Computed values

formula; space group; case; functional; remark; result
NaMgAs; P4/nmm, no. 129; -; r2SCAN; -; "avg. on-site spring constant k of Na 23 N/m; avg. on-site spring constant k of Mg 95 N/m; avg. on-site spring constant k of As 96 N/m"
PbCuP2O7; P2_1/c, no. 14; T/K = 300; r2SCAN; -; "third-order force as a percentage of the second-order force for classical thermal displacements 14; 100 × τ_4ph⁻¹/τ_total⁻¹ for heat-carrying modes 11; wave-like tunneling share of κL in percent 32"
NiAsO3; P1, no. 1; -; r2SCAN+U and HSE06; -; highest infrared-active longitudinal optical mode frequency 918 cm^-1
β-K2SO4-type Cs2SeO4; Pnma; -; r2SCAN; without LO-TO splitting; highest optical phonon frequency at Γ 878 cm^-1
YSc3O6; P2_1/m, no. 11; T/K = 600; r2SCAN; -; "phonon thermal conductivity (κph) 3.7 W/(m K); κ_lat without phonon-isotope scattering 3.7 W/(m K); phonon thermal conductivity for a grain size of 100 nm 3.3 W/(m K); thermal diffusivity of the lattice 1.1 mm²/s; heat capacity at constant volume (Cv) 3.36 MJ/(m³ K); heat-capacity-weighted anharmonic phonon linewidth as a percentage of frequency 4.0"
Ca2Al2Se5; P-3m1, no. 164; T/K = 300; r2SCAN+rVV10; -; "median group speed of heat-carrying modes in the direction of poorest heat conduction 1.4 km/s; τ_median of heat carriers along the axis of smallest κ 69 ps"
Cu2HfTe3; C2/m, no. 12; T/K = 300; r2SCAN; -; "median mean free path of heat carriers 55 nm; median group velocity vg of the heat carriers 1.7 km/s; median lifetime of the phonons responsible for heat conduction 30 ps"
CaHfN2; R-3m, no. 166; -; r2SCAN; -; cohesive energy including spin-orbit coupling 6.24 eV per atom
MnGa2Al6; P-62m; -; r2SCAN; has imaginary modes; "softest phonon mode frequency (negative if unstable) -31 cm^-1; frequency of the highest phonon mode 323 cm^-1"
tin(II) sulfate; Pnma, no. 62; electrons; HSE06+SOC; -; "max. power factor/τ (T = 300 K) 9.7 ×10¹⁰ W/(m K² s); max. power factor/τ (T = 600 K) 29 ×10¹⁰ W/(m K² s); max. power factor/τ (T = 900 K) 43 ×10¹⁰ W/(m K² s)"
silver metagermanate; P2_12_12_1, no. 19; holes; HSE06+SOC; -; "S (300 K, doping 1e+18 cm⁻³) 604 μV K⁻¹; S (300 K, doping 1e+19 cm⁻³) 406 μV K⁻¹; S (300 K, doping 1e+20 cm⁻³) 212 μV K⁻¹; S (300 K, doping 1e+21 cm⁻³) 53 μV K⁻¹"
Bi3InO7; C2221; electrons; r2SCAN+SOC; The undoped crystal's own electrons and holes change the coefficient by 10 μV/K or more up to 10¹⁹ per cm³ at 300 K, up to 10²⁰ at 600 K and up to 10²¹ at 900 K, and the second set's often at heavier doping and lower temperature too. Those values hang on the gap, and on giving electrons and holes the same relaxation time. r2SCAN usually makes a gap too narrow. HSE06 gives these bands a gap of 0.39 eV; "max. power factor/τ (T = 300 K) 22 ×10¹⁰ W/(m K² s); max. power factor/τ (T = 600 K) 26 ×10¹⁰ W/(m K² s); max. power factor/τ (T = 900 K) 16 ×10¹⁰ W/(m K² s)"
Ba3CoRu2O9; Cmcm, no. 63; -; r2SCAN+U; -; "E_hull 0.0 meV/atom; density ρ 6.63 g/cm³"
BiSbTe3; P2/m, no. 10; holes; r2SCAN+SOC; The undoped crystal's own electrons and holes change the coefficient by 10 μV/K or more up to 10¹⁹ per cm³ at 300 K, up to 10²⁰ at 600 K and up to 10²⁰ at 900 K, and the second set's often at heavier doping and lower temperature too. Those values hang on the gap, and on giving electrons and holes the same relaxation time. r2SCAN usually makes a gap too narrow. HSE06 gives these bands a gap of 0.12 eV; "S (900 K, doping 1e+18 cm⁻³) 29 μV K⁻¹; S (900 K, doping 1e+19 cm⁻³) 48 μV K⁻¹; S (900 K, doping 1e+20 cm⁻³) 155 μV K⁻¹; S (900 K, doping 1e+21 cm⁻³) 90 μV K⁻¹"
Cs2Rb3KI6; C2/m; -; r2SCAN+rVV10; -; "Cs phonon band center 56 cm^-1; Rb phonon band center 67 cm^-1; K phonon band center 87 cm^-1; I phonon band center 53 cm^-1"
antiperovskite Mg3AsN; Pm-3m, no. 221; electrons; r2SCAN+SOC; -; "max. power factor/τ (T = 300 K) 14 ×10¹⁰ W/(m K² s); max. power factor/τ (T = 600 K) 42 ×10¹⁰ W/(m K² s); max. power factor/τ (T = 900 K) 79 ×10¹⁰ W/(m K² s)"